At the r²SCAN+rVV10 level, RbAgMgS$_{2}$ in Cmme shows a hole mass (along a) of 0.33 m_e, a hole mass (along c) of 1.1 m_e and a hole mass (along b) of 5.1 m_e.
According to r²SCAN+rVV10, NH4CdCl3-type SrHfSe$_{3}$ has a hole mass (along a) of 0.27 m_e, a hole mass (along b) of 0.44 m_e and a hole mass (along c) of 1.2 m_e.
According to DFT (r2SCAN), LiNdTi$_{2}$O$_{6}$ in Pmc2$_{1}$ has a hole mass (along b) of 3.3 m_e, a hole mass (along c) of 5.4 m_e and a hole mass (along a) of 9.1 m_e.
At the r²SCAN+rVV10 level, Y4Te3S4 in C2/m shows a hole mass (at 11° from [10−1]) of 0.47 m_e, a hole mass (at 11° from [101]) of 0.73 m_e and a hole mass (along b) of 2.2 m_e.
At the r²SCAN+rVV10 level, C$_{42}$H$_{18}$F$_{8}$O$_{4}$ in P$\bar{1}$ shows a hole mass (at 6° from [1−10]) of 39 m_e.
At the DFT (r2SCAN) level, ordered LiTe$_{0.5}$S$_{1.5}$ in P2$_{1}$/c shows a hole mass (at 2° from a) of 0.38 m_e, a hole mass (along b) of 0.70 m_e and a hole mass (at 2° from the normal to the ab plane) of 0.79 m_e.
At the r²SCAN+rVV10 level, Fr$_{2}$CuCl$_{5}$ in I4mm shows a hole mass (in the ab plane) of 3.2 m_e and a hole mass (along c) of 1.5 m_e.
According to DFT (r2SCAN), BaCu$_{2}$GeS$_{4}$ in I222 has a hole mass (along b) of 0.50 m_e, a hole mass (along c) of 0.70 m_e and a hole mass (along a) of 1.1 m_e.
According to r²SCAN+rVV10, KTlPdBr$_{4}$ in Pmmm has a hole mass (along a) of 1.3 m_e, a hole mass (along b) of 2.0 m_e and a hole mass (along c) of 2.8 m_e.
According to r²SCAN+rVV10, PbHSe in P2$_{1}$/c has a hole mass (along b) of 0.16 m_e and a hole mass (along c) of 0.16 m_e.
According to DFT (r2SCAN), BaCaTc$_{2}$O$_{8}$ in P$\bar{3}$m1 has a hole mass (in the ab plane) of 5.9 m_e.
According to r²SCAN+rVV10, AuInTe$_{2}$ in Pccm has a hole mass (along c) of 0.25 m_e, a hole mass (along b) of 0.91 m_e and a hole mass (along a) of 0.92 m_e.